According to LAK on r²SCAN geometries, an O atom (bonded to 3 In; 2.73 Å from the defect) at interstitial H (charge -1; as H on metal; nearest metals Ga at 1.6 Å, Zn at 2.4 Å, Zn at 2.4 Å, Zn at 2.8 Å and In at 3.0 Å) in amorphous InGaZnO4 of low density (5.24 g/cm³) (remark: such values missed their lab check; a learned potential made the glass; usually not the lowest form at this charge) has an oxygen-17 quadrupolar coupling C_Q of 2.46 MHz.